formula & system & method & remark & result \\
\hline
polar orthorhombic Pca21 phase of ZrO$_2$ with selenium on 3.12% of the anion sites & stress-free, Zr32O62Se2 cell, single domain, axis 1 the long one and 3 along the polarization as counted from fluorite & r²SCAN+rVV10 & - & e33^clamped-ion 0.56 C/m2; internal-strain contribution to the piezoelectric constant e33 -2.44 C/m2; C33 at fixed internal atomic coordinates 387 GPa \\
calcium- and titanium-codoped wurtzite Al$_{0.67}$Sc$_{0.33}$N, with 8.33% and 8.33% of cation sites occupied, respectively & stress-free, one quasi-random Al24Sc16Ti4Ca4N48 cell, single domain & r²SCAN+rVV10 & functionals disagree widely & e33^clamped-ion -0.51 C/m2; internal-strain contribution to the piezoelectric constant e33 3.43 C/m2 \\